amorphous In-Zn-O with In:Zn = 1:2, nearest metal to an H on metal at an O vacancy holding one H (charge -1; with two electrons trapped on metals) by DFT-r2SCAN (remark: such values missed their lab check; a learned potential made the glass; most sites may ionize in a larger cell; some sites include a lasting rearrangement of the glass; most sites are probably less stable than at charge +1) => size of the quadrupole coupling C_Q of ⁶⁷Zn (mean over 23 sites where that is Zn) 16.4 MHz, size of the quadrupole coupling C_Q of ⁶⁷Zn (lowest of 23 sites where that is Zn) 8.7 MHz, size of the quadrupole coupling C_Q of ⁶⁷Zn (highest of 23 sites where that is Zn) 24.1 MHz, scatter (1σ) of the size of the quadrupole coupling C_Q of ⁶⁷Zn (over 23 sites where that is Zn) 4.1 MHz, size of the quadrupole coupling C_Q of ⁶⁷Zn (mean over the 17 sites where it's bonded to 3 O and 1 H) 17.4 MHz, size of the quadrupole coupling C_Q of ⁶⁷Zn (mean over the 6 sites where it's bonded to 4 O and 1 H) 13.6 MHz